Computed values

Calculations on an O atom (bonded to 2 In and 1 Ga at 1.84 to 2.15 Å) in amorphous phase of In-Ga-Zn-O with 2:2:1 cation stoichiometry (defect-free, quenched sample 8) with r2SCAN meta-GGA (remark: such values missed their lab check; a learned potential made the glass) yield a quadrupole coupling C_Q of ¹⁷O of 4.78 MHz and a field-gradient asymmetry η of 0.78.
With r2SCAN meta-GGA, we obtain for an O atom (bonded to 2 In and 2 Zn; 2.66 Å from the defect) at an O vacancy (charge +2; the missing O was bonded to 3 In and 1 Ga; nearest metals In at 2.0 Å, Ga at 2.2 Å, In at 2.4 Å, In at 2.8 Å and Zn at 3.5 Å) in reduced-density amorphous InGaZnO4 (ρ = 4.75 g cm⁻³) (remark: such values missed their lab check; a learned potential made the glass) a quadrupole coupling C_Q of ¹⁷O of -3.98 MHz and a field-gradient asymmetry η of 0.70.
With LAK on r²SCAN geometries, we obtain for an O atom (bonded to 3 In; 3.06 Å from the defect) at an O vacancy (charge 0; the missing O was bonded to 3 In; nearest metals In at 1.5 Å, In at 2.0 Å, In at 2.3 Å, In at 3.4 Å and In at 3.6 Å) in amorphous In2O3 (remark: such values missed their lab check; a learned potential made the glass; it may ionize in a larger cell) a quadrupole coupling C_Q of ¹⁷O of 5.49 MHz.
Calculations on an O atom (bonded to 2 In and 1 Ga; 3.85 Å from the defect) at interstitial H (charge +1; as a hydroxyl; nearest metals In at 2.5 Å, In at 2.6 Å, In at 2.8 Å, In at 2.9 Å and In at 2.9 Å) in a-InGaO (In:Ga = 3:1) with r2SCAN meta-GGA (remark: such values missed their lab check; a learned potential made the glass) yield a quadrupole coupling C_Q of ¹⁷O of 5.60 MHz and a field-gradient asymmetry η of 0.26.
With HSE06 on r²SCAN geometries, we obtain for an O atom (bonded to 2 In, 1 Ga and 1 Zn at 1.88 to 2.27 Å) in amorphous phase of In-Ga-Zn-O with 3:1:2 cation stoichiometry (defect-free, quenched sample 4) (remark: such values missed their lab check; a learned potential made the glass; the sign means little, as η is near 1) a quadrupole coupling C_Q of ¹⁷O of -2.33 MHz.
With LAK on r²SCAN geometries, we obtain for an O atom (bonded to 4 Zn; 3.30 Å from the defect) at an O vacancy (charge +2; the missing O was bonded to 2 In and 2 Zn; nearest metals In at 2.5 Å, Zn at 2.6 Å, Zn at 2.6 Å, Zn at 2.6 Å and In at 2.7 Å) in amorphous phase of In-Ga-Zn-O with 5:1:6 cation stoichiometry (remark: such values missed their lab check; a learned potential made the glass; the sign means little, as η is near 1) a quadrupole coupling C_Q of ¹⁷O of -2.35 MHz.
With r2SCAN meta-GGA, we obtain for an O atom (bonded to 2 In and 1 Ga; 3.14 Å from the defect) at an O vacancy holding one H (charge +1; as H on metal; the missing O was bonded to 3 In and 1 Zn; nearest metals In at 1.9 Å, In at 2.5 Å, In at 2.5 Å, Zn at 2.6 Å and In at 3.3 Å) in amorphous phase of In-Ga-Zn-O with 5:1:3 cation stoichiometry (remark: such values missed their lab check; a learned potential made the glass; includes a lasting rearrangement of the glass) a quadrupole coupling C_Q of ¹⁷O of 5.08 MHz and a field-gradient asymmetry η of 0.79.
Calculations on an O atom (bonded to 3 Ga; 3.63 Å from the defect) at interstitial H (charge -1; as a hydroxyl; nearest metals Ga at 2.6 Å, Ga at 2.6 Å, Ga at 2.7 Å, Ga at 2.8 Å and Ga at 2.8 Å) in a-InGaO (In:Ga = 1:5) with r2SCAN meta-GGA (remark: such values missed their lab check; a learned potential made the glass; metals trap two of the electrons, and in HSE06 such forms are almost never as stable as charge +1; includes a lasting rearrangement of the glass) yield a quadrupole coupling C_Q of ¹⁷O of 5.46 MHz and a field-gradient asymmetry η of 0.11.
With LAK on r²SCAN geometries, we obtain for an O atom (bonded to 1 In and 2 Ga; 3.09 Å from the defect) at an O vacancy (charge +2; the missing O was bonded to 1 In and 2 Ga; nearest metals Ga at 2.0 Å, In at 2.4 Å, Ga at 2.6 Å, Zn at 2.6 Å and In at 3.2 Å) in amorphous phase of In-Ga-Zn-O with 1:2:1 cation stoichiometry (remark: such values missed their lab check; a learned potential made the glass; includes a lasting rearrangement of the glass) a quadrupole coupling C_Q of ¹⁷O of 4.28 MHz.
With LAK on r²SCAN geometries, we obtain for an O atom (bonded to 2 In and 1 Zn; 3.67 Å from the defect) at interstitial H (charge -1; as H on metal; nearest metals In at 1.9 Å, In at 2.0 Å, Ga at 2.8 Å, In at 3.0 Å and In at 3.1 Å) in amorphous phase of In-Ga-Zn-O with 4:1:1 cation stoichiometry (remark: such values missed their lab check; a learned potential made the glass; usually not the lowest form at this charge) a quadrupole coupling C_Q of ¹⁷O of 5.02 MHz.
With HSE06 on r²SCAN geometries, we obtain for an O atom (neighbours Ga at 1.82 Å (which has 4 O), In at 2.11 Å (6 O), In at 2.14 Å (5 O); 3.94 Å from the defect) at interstitial H (charge -1; as H on metal; nearest metals In at 1.8 Å, Ga at 2.3 Å, Ga at 2.9 Å, In at 3.0 Å and Ga at 3.2 Å) in a-InGaO (In:Ga = 1:1) (remark: such values missed their lab check; a learned potential made the glass; usually not the lowest form at this charge) a quadrupole coupling C_Q of ¹⁷O of 4.62 MHz and a field-gradient asymmetry η of 0.00.
Calculations on an O atom (neighbours In at 2.01 Å (which has 4 O), In at 2.17 Å (6 O), In at 2.30 Å (6 O), Zn at 2.32 Å (5 O); 2.28 Å from the defect) at an O vacancy (charge +2; the missing O was bonded to 2 In and 1 Zn; nearest metals Zn at 2.0 Å, In at 2.4 Å, In at 2.6 Å, In at 3.1 Å and Zn at 3.1 Å) in amorphous phase of In-Ga-Zn-O with 4:2:3 cation stoichiometry with r2SCAN meta-GGA (remark: such values missed their lab check; a learned potential made the glass) yield a quadrupole coupling C_Q of ¹⁷O of -3.20 MHz and a field-gradient asymmetry η of 0.68.
With LAK on r²SCAN geometries, we obtain for an O atom (bonded to 3 In and 1 Ga; 3.49 Å from the defect) at an O vacancy holding one H (charge -1; as H on metal; the missing O was bonded to 4 In; nearest metals In at 2.2 Å, In at 2.4 Å, In at 2.5 Å, In at 2.6 Å and In at 2.6 Å) in amorphous phase of In-Ga-Zn-O with 10:1:1 cation stoichiometry (remark: such values missed their lab check; a learned potential made the glass; it may ionize in a larger cell; metals trap two of the electrons, and in HSE06 such forms are almost never as stable as charge +1; the sign means little, as η is near 1) a quadrupole coupling C_Q of ¹⁷O of 2.12 MHz.
Calculations on an O atom (bonded to 2 Ga at 1.76 to 1.80 Å) in amorphous In-Ga-Zn oxide (In:Ga:Zn = 1:3:6) (defect-free, quenched sample 1) with r2SCAN meta-GGA (remark: such values missed their lab check; a learned potential made the glass; the sign means little, as η is near 1) yield a quadrupole coupling C_Q of ¹⁷O of -5.08 MHz and a field-gradient asymmetry η of 0.92.
With HSE06 on r²SCAN geometries, we obtain for an O atom (bonded to 1 In and 2 Ga at 1.86 to 2.07 Å) in amorphous phase of In-Ga-Zn-O with 3:2:1 cation stoichiometry (defect-free, quenched sample 2) (remark: such values missed their lab check; a learned potential made the glass) a quadrupole coupling C_Q of ¹⁷O of 6.52 MHz.
Calculations on an O atom (bonded to 1 Ga and 2 Zn at 1.79 to 1.94 Å) (the lower in coupling of 2 such) in amorphous phase of In-Ga-Zn-O with 1:3:2 cation stoichiometry (defect-free, quenched sample 2) with HSE06 on r²SCAN geometries (remark: such values missed their lab check; a learned potential made the glass) yield a quadrupole coupling C_Q of ¹⁷O of 4.53 MHz.
With r2SCAN meta-GGA, we obtain for an O atom (bonded to 1 In and 3 Zn; 2.63 Å from the defect) at interstitial H (charge -1; as a hydroxyl; nearest metals Zn at 2.3 Å, Zn at 2.4 Å, Zn at 2.5 Å, Zn at 2.7 Å and Zn at 2.9 Å) in a-InZnO (In:Zn = 1:3) (remark: such values missed their lab check; a learned potential made the glass; it may ionize in a larger cell; metals trap two of the electrons, and in HSE06 such forms are almost never as stable as charge +1; includes a lasting rearrangement of the glass) a quadrupole coupling C_Q of ¹⁷O of 2.74 MHz and a field-gradient asymmetry η of 0.12.
With HSE06 on r²SCAN geometries, we obtain for an O atom (bonded to 2 In and 2 Zn; 2.43 Å from the defect) at an O vacancy (charge +2; the missing O was bonded to 3 In and 2 Zn; nearest metals Zn at 2.2 Å, In at 2.4 Å, In at 2.4 Å, Zn at 2.4 Å and In at 2.6 Å) in a-InZnO (In:Zn = 1:2) (remark: such values missed their lab check; a learned potential made the glass; the sign means little, as η is near 1) a quadrupole coupling C_Q of ¹⁷O of -1.69 MHz.
With r2SCAN meta-GGA, we obtain for an O atom (bonded to 3 In; 2.68 Å from the defect) at an O vacancy holding one H (charge +1; as H on metal; the missing O was bonded to 3 In and 1 Ga; nearest metals In at 2.1 Å, Ga at 2.1 Å, In at 2.4 Å, In at 2.6 Å and In at 3.3 Å) in a-InGaO (In:Ga = 2:1) (remark: such values missed their lab check; a learned potential made the glass) a quadrupole coupling C_Q of ¹⁷O of 4.55 MHz and a field-gradient asymmetry η of 0.52.
With LAK on r²SCAN geometries, we obtain for an O atom (bonded to 2 In and 1 Ga; 3.42 Å from the defect) at an O vacancy (charge 0; the missing O was bonded to 3 In and 1 Zn; nearest metals Zn at 1.7 Å, In at 1.8 Å, In at 2.2 Å, In at 2.6 Å and Zn at 3.5 Å) in amorphous In-Ga-Zn oxide (In:Ga:Zn = 2:1:1) (remark: such values missed their lab check; a learned potential made the glass) a quadrupole coupling C_Q of ¹⁷O of 4.67 MHz.
Calculations on an O atom (bonded to 4 In at 2.08 to 2.28 Å) in a-InZnO (In:Zn = 1:1) (defect-free, quenched sample 3) with r²SCAN with semicore states (remark: such values missed their lab check; a learned potential made the glass) yield a quadrupole coupling C_Q of ¹⁷O of 2.33 MHz.
Calculations on an O atom (bonded to 1 Ga and 2 Zn; 2.87 Å from the defect) at interstitial H (charge +1; as a hydroxyl; nearest metals Zn at 2.2 Å, Zn at 2.5 Å, Zn at 2.5 Å, In at 2.7 Å and Zn at 3.1 Å) in amorphous phase of In-Ga-Zn-O with 1:1:2 cation stoichiometry with r2SCAN meta-GGA (remark: such values missed their lab check; a learned potential made the glass) yield a quadrupole coupling C_Q of ¹⁷O of 6.33 MHz and a field-gradient asymmetry η of 0.17.